Computed values

r²SCAN ΔSCF predicts that an O atom (of a hydroxyl; neighbours In at 2.19 Å (which has 6 O), In at 2.23 Å (6 O), Ga at 2.24 Å (6 O); H at 0.981 Å; 0.98 Å from the defect) at interstitial H (charge -1; as a hydroxyl; nearest metals Ga at 2.6 Å, In at 2.7 Å, In at 2.7 Å, In at 2.8 Å and Ga at 3.0 Å) in amorphous oxide of In and Ga in the atomic ratio 2:1 (remark: a learned potential made the glass; it may ionize in a larger cell; metals trap two of the electrons, and in HSE06 such forms are almost never as stable as charge +1; without the cell's charged background, about 0.2 eV higher per unit of positive charge) has a core-level O 1s binding-energy shift (relative to its element's mean in the defect-free film) of 1.62 eV.
r²SCAN gives brittle cleavage on a (100) plane containing an interstitial oxygen layer in TiN (space group Fm-3m, cubic) (O at 2.79 atoms per nm² = 1 per 4 primitive cells of the plane, no net charge, fracture between atomic planes spaced 2.12 Å, Ti+N-terminated on both sides) a rigid separation energy (at a rigid opening of 2.2 Å) of 2.344 J/m² and a rigid separation energy (rigidly separated, far apart) of 2.619 J/m².